First-principles data

With r2SCAN+rVV10, we obtain for the reaction HfCp(OMe)3 → C8H13HfO3* + H* (by C-H scission; HfCp(OMe)3 = (cyclopentadienyl)trimethoxohafnium) at a full inhibitor layer of (dimethylamino)trimethylsilane (bound by SiMe3(NMe2) → SiC5H14N* + ½ H2; 1.9 per nm²) on bare Ru(0001) (1.57 nm² cell) (remark: the inhibitors move aside, over an unknown barrier) a d(C–H) of the reacting pair at the TS of 1.49 angstrom, a d(H–Ru) of the reacting pair at the TS of 1.63 angstrom and a d(C–Ru) of the reacting pair at the TS of 2.28 angstrom.
With r2SCAN+rVV10, we obtain for the reaction AlMe3 → C3H8Al* + H* (by C-H scission; AlMe3 = trimethylaluminium) at a full inhibitor layer of acetic acid (bound by AcOH → C2H3O2* + ½ H2; 7.4 per nm²), less one molecule per cell, on W (110), bare (1.48 nm² of surface per supercell) (remark: the inhibitors move aside, over an unknown barrier) a d(C–H) of the reacting pair at the TS of 1.65 angstrom, a d(H–W) of the reacting pair at the TS of 1.84 angstrom and a d(C–W) of the reacting pair at the TS of 2.29 angstrom.